1. Mg2TaBO6(0 1 0) surface (Pnma): r²SCAN surface energy σ 1.31 J m-2
2. Ti2W2C3N (P63/mmc): r²SCAN net spin moment 0.00 μB per atom
3. Li2SrBr4(1 0 0) surface (P4_122): r²SCAN surface energy σ 0.20 J m-2
4. Cr3Te4(1 0 0) surface (I-43m): r²SCAN (remark: on (100), nearest to Cr) r2SCAN E_act for surface dissociation of CO2 (gas-phase initial state) 2.53 eV, kinetic barrier to dissociation of surface-bound CO2 with the r2SCAN meta-GGA 2.68 eV, r2SCAN transition-state energy for CO2 dissociation 2.53 eV
5. ordered Hf0.5Zr0.5O2 (P-4m2): r²SCAN net spin moment 0.00 μB per atom
6. B6PoO12 (R-3): r2SCAN+rVV10 V/N 10.4 A^3/atom
7. Ni7Pd2 (Immm): r²SCAN compression modulus 197 GPa
8. ScCoRu (P4_122): r²SCAN maximum on-site magnetic moment 1.64 μB, μ_0M_s 0.39 T, spin polarization ratio at the Fermi energy (absolute value) 37 %, FM stabilisation energy against the most favourable competing order 47 meV per magnetic atom
9. Cs3ZnCl5 (I4/mcm), (310) surface: r²SCAN surface energy σ 0.18 J m-2
10. CoSn(10-10) surface (P6/mmm): r²SCAN WF 4.35 eV
11. Cs2Ge2SiO7(1 -1 0) surface (P-1): r2SCAN+rVV10 surface energy σ 0.37 J m-2
12. ZnRe3N6 (P6_3/mcm): r²SCAN computed E_g 0.00 eV
13. LuAP (Ia-3), neutral Lu vacancy (V_Lu): r²SCAN ΔM_tot per vacancy 3 μB
14. Ni3Pd2Au (P-1), (001) surface: r²SCAN WF 5.35 eV
15. BiSiBO5 (P3_1), Be replacing B (Be_B): r2SCAN, against HSE06's band edges dopant acceptor level above the VBM 1.17 eV, ionization energy of the deepest defect level, measured from the nearer band edge 1.17 eV
16. nickel dinitrate (P-1): r2SCAN+U+rVV10 E_form -0.56 eV per atom; vs experiment: Ni(NO3)2 (phase not stated): formation enthalpy -428 kJ/mol
17. La2Y3TaWO12 (C2): r²SCAN compression modulus 157 GPa
18. Sc3ZrN4 (I4/mmm): r²SCAN E_form -2.17 eV per atom
19. ScHfO3F (P2_1/c): r²SCAN net spin moment 0.00 μB per atom
20. Sr2LuNbO6 double perovskite: r²SCAN net spin moment 0.00 μB per atom
21. Mn2FeRh4Sb(1 1 2) surface (I4/mmm): r²SCAN surface energy σ 1.76 J m-2
22. AcNiC2(1 0 0) surface (Cc), spin polarization neglected: r²SCAN surface energy σ 0.78 J m-2
23. ordered In0.25Al0.75P(2 3 0) surface (Pmc2_1): r²SCAN surface energy σ 0.90 J m-2
24. ordered ZrFeGe0.5Si0.5(0 1 1) surface (Pmc2_1): r²SCAN surface energy σ 2.13 J m-2